DFT results

Compound, Symmetry, System, Functional, Remark, Result
amorphous In-Zn oxide (In:Zn = 5:1), -, "O atom (neighbours Zn at 2.09 Å (which has 4 O), In at 2.11 Å (5 O), Zn at 2.15 Å (5 O), In at 2.17 Å (6 O)), defect-free, quenched sample 3, 1 eV broadening, energy scale calibrated to ZnO's measured peak", r2SCAN with a full core hole, such values missed their lab check; a learned potential made the glass, onset of the O K-edge absorption (where the cross-section reaches 0.25 Mb) 531.51 eV; centroid of the O K-edge absorption (over 528 to 548 eV) 538.05 eV; peak energy of the O K-edge absorption (1st of 2 peaks) 534.0 eV; peak energy of the O K-edge absorption (2nd of 2 peaks) 536.5 eV
alpha-Al2O3, R-3c, "Te on O's site, net spin 1 μB at charge -1 and 0 μB at charge -2", HISS, one charge is never the lowest (negative U), mass-weighted displacement ΔQ between the charge states (-1/-2) 1.81 amu^½ Å; largest displacement of an atom between the charge states (-1/-2) 0.17 Å
α-cristobalite SiO2(101) slab bearing 4.9 single silanols (≡Si-OH) per square nanometer of surface, -, "band of the O-H stretch of hydrogen-bonded OH bonded to Si (2 modes per cell) at the reacting site before the step Hf-O-H* + SiH(NMe2)3 → Hf-O-SiH(NMe2)2* + HNMe2 (earlier: HfCl4 binds at O-H and loses Cl as HCl, then H2O replaces the grafted group's Cl with OH, releasing HCl (three times)), slab model with a cell area of 1.6 nm²", DFT-PBEsol, "not checked against measurements; rough, from few k-points", "infrared intensity (per cell, summed over both in-plane directions) 3400 km/mol"
titanium trialuminide, "I4/mmm, #139", "bismuth diffusion by exchange with a vacancy, at an Al lattice site with a paired Al vacancy, rich limits bounded by the pure elements or by spontaneously forming vacancies, no competing compounds included", DFT-r2SCAN, this method missed its lab check; an upper bound; diffusion in real samples may be far faster, activation energy of diffusion with equilibrium vacancies (Ti-rich) 2.58 eV; activation energy of diffusion with equilibrium vacancies (Al-rich) 3.16 eV
amorphous Ga-Zn-O with Ga:Zn = 2:1, -, "Ga atom (bonded to 5 O at 1.89 to 1.96 Å), quenched sample no. 6, free of defects", r2SCAN with semicore states, such values missed their lab check; a learned potential made the glass, quadrupole coupling C_Q of ⁷¹Ga -8.5 MHz
bare GaN (10-10) substrate, -, "N atom (in C2H6N; bonded to 2 C, and to Ga of the surface) of reacted SiH(NMe2)3 (split into C4H13N2Si (on Ga and N) and C2H6N (on Ga)), θ = 1.01 nm⁻²", PBEsol ΔSCF on r2SCAN+rVV10 geometries, not checked against measurements; other products may be lower, core-level N 1s binding-energy shift (relative to N bonded to 2 C and Si in gaseous SiH(NMe2)3) -1.11 eV
a-In–Ga–Zn–O with cation ratio In:Ga:Zn = 1:2:1, -, "In atom (neighbours O at 2.03, 2.05, 2.07 and 2.07 Å; nearest metal Zn at 3.27 Å; 2.26 Å from the defect) at an O vacancy (charge +2; the missing O was bonded to 2 In, 1 Ga and 1 Zn; nearest metals Ga at 2.1 Å, In at 2.3 Å, Zn at 2.6 Å, In at 3.1 Å and Zn at 3.3 Å)", HSE06 on r2SCAN geometries, "such values missed their lab check, which had only other elements; a learned potential made the glass", quadrupole coupling C_Q of ¹¹⁵In -192 MHz; field-gradient asymmetry η 0.25
gas-phase ion-pair formation e⁻ + Zr(OMe)4(OMe2) → Zr(OMe)4⁻ + Me2O⁺ + e⁻, -, -, ωB97M-V//ωB97X-D3(BJ), not checked against measurements, thermochemical threshold energy at 0 K 10.73 eV